When a single Co atom adsorbed on Cu(110) at a biaxial strain of −1.5% is calculated with r2SCAN+rVV10 (remark: this method missed its lab check on metal adatoms), the adsorption energy relative to the free atom (negative = bound) is -3.744 eV.